Computed values

formula & system & functional & isotropic ¹³C hyperfine coupling a [MHz] & axial ¹³C hyperfine coupling b (A∥ = a + 2b) [MHz] & net spin on the atom (in its Voronoi cell) [electrons] \\
\hline
4H-SiC & nearest-neighbor B$_\text{Si}$–B$_\text{C}$ pair, 4H polytype, charge -1, spin 1/2, on the hexagonal site of Si and the quasi-cubic site of C, about Cs symmetry, nucleus: C with 1 B at 1.70 Å and 3 Si at 1.90 to 1.91 Å, 2.92 Å from the atom with the most spin, mean of 2 alike & DD-PBE0 on HSE06 geometries & 12.5 & 5.57 & 0.051 \\